Calculations on the C_S defect (4-fold site) in trivanadium tetrasulfide (V3S4) (P63/m) (1 in every 16 substituted) with OFR2 yield a DOS within ~0.4 eV of E_F of 0.557 states/eV per atom. Calculations on W substituting for Pt in L12 Fe3Pt (Pm-3m) (1 in 8) with HSE06 yield a DOS within ~0.4 eV of E_F of 0.401 states/eV per atom, a degree of spin polarisation around E_F of -43.59 %, a net spin magnetic moment per cell of 74.34 Bohr magnetons and a largest on-site spin moment of 3.220 Bohr magnetons. With r2SCAN+SOC, we obtain for the Li_Ag defect in intermetallic AgAl6 (R-3m) (1 in every 4 substituted) a DOS within ~0.4 eV of E_F of 0.319 states/eV per atom. Calculations on a neutral O interstitial in BaAg2Al2 (P4/nmm) (30-atom cell) with HISS yield a DOS within ~0.4 eV of E_F of 0.403 states/eV per atom. With HSE12s, we obtain for Ta2VRh (P42/mmc) a DOS within ~0.4 eV of E_F of 0.562 states/eV per atom. With LAK, we obtain for intermetallic V4MoAl (P4/mmm) a DOS within ~0.4 eV of E_F of 0.900 states/eV per atom. Calculations on the H_i^{×} defect in intermetallic La6Rh2CoPt (R3) (30-site supercell) with HSE06 yield a DOS within ~0.4 eV of E_F of 0.549 states/eV per atom. Calculations on the W_Nb defect in CuAu-type IrNb (dopant: W, 4.17%) with vdW-DF-cx yield a DOS within ~0.4 eV of E_F of 0.809 states/eV per atom. Calculations on barium silver copper antimonide (BaAgCuSb2) (P4/nmm) with PBEsol yield a DOS within ~0.4 eV of E_F of 0.322 states/eV per atom. Calculations on ScGe (P21/m) with rMS-RPBEl yield a DOS within ~0.4 eV of E_F of 0.489 states/eV per atom. With r2SCAN+SOC, we obtain for the Hf_La defect in lanthanum zinc aluminum silicide (LaZnAl2Si) (I4mm) (1 in every 9 substituted) a DOS within ~0.4 eV of E_F of 0.441 states/eV per atom. Calculations on intermetallic Zn2InMg (P-1) with PBEsol (remark: doubtful: it relaxed to a cell whose proportions differ from the given one's by over 8%) yield a DOS within ~0.4 eV of E_F of 0.330 states/eV per atom. Calculations on a neutral Sc vacancy in ScZrBi (I4/mmm) (30-atom cell) with r2SCAN yield a DOS within ~0.4 eV of E_F of 0.918 states/eV per atom. With vdW-DF2, we obtain for the O_N defect (next to 3 Hf and 3 V) in hafnium titanium vanadium nitride (Hf2TiVN4) (R-3m) (dopant: O, 25%) a DOS within ~0.4 eV of E_F of 0.493 states/eV per atom, a degree of spin polarisation around E_F of 18.17 %, a net spin magnetic moment per cell of 1.276 Bohr magnetons and a largest on-site spin moment of 1.220 Bohr magnetons. Calculations on intermetallic MnFe6Co7 (P2/m) with PBEsol yield a DOS within ~0.4 eV of E_F of 1.048 states/eV per atom, a degree of spin polarisation around E_F of -37.77 % and a largest on-site spin moment of 2.577 Bohr magnetons. Calculations on intermetallic V8Sn (I4/mmm) with PBEsol yield a DOS within ~0.4 eV of E_F of 1.220 states/eV per atom. Calculations on the As_Si defect (5-fold site) in magnesium silicide (Mg5Si3) (Fmmm) (1 in every 12 substituted) with HISS yield a DOS within ~0.4 eV of E_F of 0.202 states/eV per atom. Calculations on intermetallic W7Mo5 (Cmmm) with WC yield a DOS within ~0.4 eV of E_F of 0.559 states/eV per atom. With r2SCAN+D3(BJ), we obtain for Mg9In2Sn (P4/mmm) a DOS within ~0.4 eV of E_F of 0.371 states/eV per atom. With PBEsol, we obtain for Y2PTe (R3m) a DOS within ~0.4 eV of E_F of 0.428 states/eV per atom. With r2SCAN, we obtain for intermetallic FePt6Cu (Fm-3m) (remark: not the ground state) a DOS within ~0.4 eV of E_F of 0.794 states/eV per atom, a degree of spin polarisation around E_F of -7.99 % and a largest on-site spin moment of 3.543 Bohr magnetons. Calculations on tantalum tungsten titanium carbide (Ta3WTi2C6) (P-1) with HSE06 yield a DOS within ~0.4 eV of E_F of 0.278 states/eV per atom. Calculations on intermetallic Nb6MoRu (Pm-3) with OFR2 yield a DOS within ~0.4 eV of E_F of 1.004 states/eV per atom. Calculations on the As_Sb defect in Sb2Sc3Te (C2/m) (1 in every 10 substituted) with PBEsol yield a DOS within ~0.4 eV of E_F of 0.396 states/eV per atom.